crystal & space group & case & method & remark & result \\
\hline
TiSi2 & Fddd & randomly placed Ta atoms on Ti sites, 6.2 per 100 lattice sites, or 19% of the Ti sites & PBEsol & - & smallest nearest-neighbour separation between tantalum atoms 3.17 angstrom; closest Ta···Ti contact 3.16 angstrom; closest Ta···Si contact 2.56 angstrom; smallest nearest-neighbour separation between titanium atoms 3.17 angstrom; closest Ti···Si contact 2.51 angstrom; smallest nearest-neighbour separation between silicon atoms 2.49 angstrom \\
isolated slab with 6 metal-atom layers built from bulk P42/nmc Hf$_{0.5}$Zr$_{0.5}$O$_{2}$ in the (001) orientation & - & Miller indices referred to a 3.6 × 3.6 × 5.2 Å cell, alternating Hf and Zr planes, 4 H$_{2}$O adsorbed per 26 Å² cell on each surface & HSE06 on r2SCAN+rVV10 geometries & this method missed its lab check; it may have no barrier to the lower form; some molecules are loosely bound and turn easily; sensitive to the arrangement of H; only metastable; the k-mesh can miss a band edge & E$_{vac}$ − E$_{VBM}$(bulk) on the side with the higher vacuum level 8.32 eV; bulk-based ionization potential (IP) of the surface with lower E$_{vac}$ 8.24 eV \\
OH-terminated amorphous Al$_{2}$O$_{3}$ (7.2 OH nm⁻²) & - & Ru atom (in a molecule with no bond to the surface; bonded to 10 C) of intact adsorbed (benzene)(1,3-cyclohexadiene)ruthenium, at a coverage of 0.90/nm² & r2SCAN on r2SCAN+rVV10 geometries & one small patch, and a learned potential made the glass; the surface is metastable, as it has a lower form & ground-state Bader charge of Ru 0.60 e; q$_{Bader}$(Ru) with the core hole (hole charge included) 0.32 e; adsorbate Bader electron gain in the core-hole state (overstates charge transfer) 0.07 \\
hydrolytic cleavage of the germanium–silicon bond of the SiGe model compound GeH(OH)$_{2}$-SiH$_{3}$ facilitated by aqueous H$_{3}$PO$_{4}$ & - & direct reaction in 1 M etchant without forming an adduct, 3 extra explicit solvent waters & ωB97M-V/SMD//B3LYP-D4 & this method missed its lab check; ωB97M-V's barriers for Ge and SiGe are far above those from measured etch rates & Δ‡G at 25 °C (greatest increase from the reactants or any preceding local minimum) 165.7 kJ mol⁻¹; common logarithm of the transition-state theory (TST) rate per bond per second in 1 molar etchant at 25 °C -16.2; log k$_{2}$ (Eyring, per bond, k$_{2}$ in M⁻¹ s⁻¹, 25 °C, infinite dilution) -16.2 \\
Ti2N & P42/mnm & Na migration by the vacancy mechanism, on Ti's site, paired with a vacancy of Ti & PBEsol on r2SCAN geometries & not checked against measurements & E$_{b}$(solute–vacancy), with E$_{b}$ > 0 for attraction 0.33 eV \\
splitting of surface-bound SiH$_{2}$Cl$_{2}$ into adsorbed SiH$_{2}$Cl and one chlorine adatom on the silicon-terminated (112) face of tetragonal WSi$_{2}$ precovered with 6.4 bromine atoms per square nanometer & - & surface cell area 1.24 nm² & rev-vdW-DF2 & not checked against measurements; the surface itself rearranges; an adsorbed state may be short-lived; the layer rearranges into a higher form than its reference, and a lower one may exist; the layer has a lower arrangement that the search missed & reaction energy relative to isolated adsorbed species, without coadsorbate interactions 0.06 eV \\
tantalum nitride (Ta$_{4}$N$_{5}$) & I4/m & B at a vacancy trap on the Ta sublattice, B coordinated by 3 N & r2SCAN+rVV10 on rescaled r2SCAN geometries & not checked against measurements & E$_{b}$ of interstitial B to the vacancy (no ZPE, E$_{b}$ > 0 for attraction) 2.14 eV; B–vacancy binding energy (relative to interstitial B, positive for attraction, with r2SCAN ZPE correction) 2.15 eV \\
beta-Ga$_{2}$O$_{3}$ & C2/m & substitutional tantalum impurity at the gallium site (Ta$_{Ga}$), charge +1, spin 1/2, on the Ga site with 6 O at a mean 2.00 Å, about Cs symmetry, nucleus: Ga with 6 O at 1.91 to 2.08 Å, 3.14 Å from the atom with the most spin, mean of 2 alike & DD-PBE0 on HSE06 geometries & sensitive to the k-mesh & e²qQ/h for ⁶⁹Ga 7.61 MHz; Voronoi atomic spin population ρ 0.017 electrons \\
amorphous In-Ga-Zn-O (In:Ga:Zn = 3:2:1) & - & O atom (bonded to 2 In and 1 Ga; 1.54 Å from the defect) at interstitial H (charge -1; as a hydroxyl; nearest metals Ga at 2.4 Å, Ga at 2.5 Å, Zn at 2.5 Å, In at 2.7 Å and In at 2.7 Å) & LAK on r2SCAN geometries & such values missed their lab check; a learned potential made the glass; it may ionize in a larger cell; metals trap two of the electrons, and in HSE06 such forms are almost never as stable as charge +1 & C_Q(¹⁷O) 3.65 MHz \\
c-Si & - & complex formed by a substitutional gallium impurity and an interstitial chromium atom (Ga$_{Si}$–Cr$_{i}$), net magnetization 4 μB (q = +1), 5 μB (q = 0) & HISS & such values missed their lab check & full width at half maximum of the emission band at 0 K for electron capture at charge +1 0.10 eV \\
ruthenium oxide (RuO$_{2}$) & P4$_{2}$/mnm & interstitial boron atom (B$_{i}$), energetically preferred site, B with 4 neighboring O & r2SCAN & run without spin, though r2SCAN would give the crystal moments & energy quantum of the softest of the three localised boron vibrations with the host held fixed 92 meV; B LVM energy (middle of 3 modes, fixed host) 103 meV; highest vibrational mode energy ħω of B (host atoms fixed) 103 meV \\
2H-AlN & - & substitutional molybdenum impurity at the aluminum site (Mo$_{Al}$), total magnetic moment 3 μB for q = 0 and 4 μB for q = -1, metastable configuration at q = 0 & HISS & - & generalised configuration coordinate offset ΔQ between the 0 and -1 charge states 1.55 amu^½ Å; ΔR$_{max}$ between charge states 0 and -1 0.12 angstrom \\
the (10-10) surface of wurtzite (P63mc) GaN & - & with water at a chemical potential of -1.0 eV from a free molecule's energy at 0 K, lowest termination found & r2SCAN+rVV10 & not checked against measurements & water uptake per unit area 6.1 H2O per nm² \\
an adlayer of N(CH3)2 on Al-terminated NiAl(100) & - & 1.0 nm² cell & rev-vdW-DF2 & a forced packing, past saturation & φ (coverage 7.0 nm⁻²) 3.23 eV; adsorbate Bader charge, averaged over the adlayer, at 7.0 adsorbates/nm² -0.83 e \\
hexagonal La$_{2}$O$_{3}$ & P$\bar{3}$m1 & complex formed by a substitutional yttrium impurity at the lanthanum site and a vacancy on the oxygen sublattice (Y$_{La}$–V$_{O}$), charge -1, spin 1/2, on the O site with 6 La at a mean 2.73 Å, about C1 symmetry, nucleus: O with 1 Y at 2.29 Å and 3 La at 2.31 to 2.35 Å, 4.56 Å from the atom with the most spin & DD-PBE0 on HSE06 geometries & this charge is never the stable one; the defect's images may have set the spin's place & isotropic part of the ¹⁷O hyperfine tensor -2.31 MHz; electron–nuclear dipolar coupling constant T for ¹⁷O (A∥ = A$_{iso}$ + 2T) -3.56 MHz; ¹⁷O quadrupole coupling constant 0.91 MHz; Voronoi atomic spin population ρ 0.064 electrons \\
bare W(110) & - & one impact of a neutral 25 eV H atom, incident along the normal, on a line that passes 0.87 Å from W at the top and 0.84 Å from W 2.1 Å below the top, slab at 0 K & r2SCAN molecular dynamics & one trajectory, not a mean; leaves out the loss to the electrons, which may be larger & H projectile depth at deepest penetration (from the topmost host atom, positive downward) 6.05 angstrom; minimum projectile–W separation during the impact 0.86 angstrom; largest kinetic energy acquired by a recoiling W atom of the target 0.45 eV \\
the first transition state in the aqueous cleavage of the W-O bond of WO2(OH)-OWO2OH (a cluster model of WO3) by HF & - & 6 further explicit waters, etchant at 1 mol/L, a path on which the metal first binds the new group; at this point: W-F forms and H transfer & B3LYP-D4/C-PCM & - & interatomic distance r(W-O) for the bond to the departing group 1.877 angstrom; absolute value of the imaginary frequency 96 1/cm; forming W–F bond distance 2.884 angstrom; forming bond–leaving group bond angle 73 deg \\
uncovered (111) face of rhodium & - & band of the bend of CH bonded to two C and Co (mixed with the C-C stretch of CH bonded to two C and Co; the 3rd highest in wavenumber of 6 such; 2 modes per cell) at the reacting site after the step CoCp(CO)2 → Co(C5H5)(CO)* + CO*, cell area 1.0 nm² & r2SCAN+rVV10 & not checked against measurements; the product may have lower forms & absolute IR intensity A per cell (E-field perpendicular to the surface) 0.8 km/mol \\
a-SiO$_{2}$ (4.1 OH/nm²) & - & band of the umbrella of CH3 bonded to N (2 modes per cell) at the reacting site before the step O-H* + (O)2Hf(C5H5)(NMe2)* → (O)3Hf(C5H5)* + HNMe2 (earlier: HfCp(NMe2)3 binds at O-H and loses NMe2 as HNMe2, then the grafted group loses NMe2 as HNMe2 to another O-H), cell area 1.5 nm² & r2SCAN+rVV10 & such values missed their lab check in r2SCAN+rVV10; one small patch, and a learned potential made the glass & lowest harmonic frequency in the band 1422 1/cm; maximum harmonic wavenumber among the band's modes 1450 1/cm \\
tantalum carbide (TaC) & Fm$\bar{3}$m & interstitial iodine atom (I$_{i}$), host C forced off its site and replaced there by I, exposed to 1 bar HI + 1 bar H$_{2}$, compound formation suppressed & r2SCAN & not checked against measurements; the small cell strains the interstitial, raising its energy & log₁₀ solubility of I (I/host atomic ratio) at 100 °C -198.8; log₁₀ solubility of I (I/host atomic ratio) at 400 °C -112.5; log₁₀ solubility of I (I/host atomic ratio) at 800 °C -72.4 \\
ZB InP & - & complex formed by a substitutional sulfur impurity at the phosphorus site and a vacancy on the indium sublattice (S$_{P}$–V$_{In}$), charge 0, spin 1, about Cs symmetry, nucleus: In with 4 P at 2.54 to 2.56 Å, 2.55 Å from the atom with the most spin, mean of 2 alike & DD-PBE0 on HSE06 geometries & the ground state is unsure & Voronoi atomic spin population ρ 0.004 electrons \\
individual Al atom on the (110) surface of Cu & - & - & transition-state theory on PBEsol with r2SCAN+rVV10's prefactor & the same calculation in r2SCAN+rVV10 missed its lab check on barriers & per-path rate constant for hopping in the lowest-barrier direction at 25 °C 4.3e+08 s⁻¹; per-path rate constant for hopping in the lowest-barrier direction at 100 °C 2.6e+09 s⁻¹; per-path rate constant for hopping in the lowest-barrier direction at 250 °C 2.1e+10 s⁻¹; per-path rate constant for hopping in the lowest-barrier direction at 400 °C 6.5e+10 s⁻¹ \\
amorphous indium-zinc oxide (1:3 In:Zn) & - & O atom (bonded to 2 In and 2 Zn; 3.45 Å from the defect) at an O vacancy with one H 2.5 Å away (charge -1; as H on metal; the missing O was bonded to 1 In and 3 Zn; the metals nearest to the vacant site are Zn at 1.5 Å, Zn at 1.7 Å, In at 2.1 Å, Zn at 2.1 Å and Zn at 3.1 Å) & r2SCAN & not checked against measurements; a learned potential made the glass; it may ionize in a larger cell; metals trap two of the electrons, and in HSE06 such forms are almost never as stable as charge +1; without the cell's charged background, about 0.2 eV higher per unit of positive charge; with the core hole its sign may differ & initial-state chemical shift of the O 1s binding energy from its mean in the defect-free film 0.25 eV; O 1s binding energy shift in the initial-state approximation, relative to the same atom without the defect 0.02 eV \\
a-SiOCN containing 11 at.% H (Si$_{40}$O$_{40}$N$_{18}$C$_{10}$H$_{14}$ cell) & - & reaction Si-O + H2S → Si-SH + H-O of one molecule with one Si-O bond, at a single typical bond 1.61 Å long, where the attacked Si has 2 Si–O, 1 Si–N and 1 Si–C bonds and the leaving O has 2 O–Si bonds 152° apart & rev-vdW-DF2 on r2SCAN+rVV10 geometries & barely checked against measurements; the glass is a bond-switching model; probably about 0.2 eV too low, to judge by coupled cluster on molecules; the attacked bond doesn't fully break & reaction barrier measured from the free molecule and the empty glass 2.32 eV; transition-state energy above the molecule's lowest state beside the bond 1.80 eV \\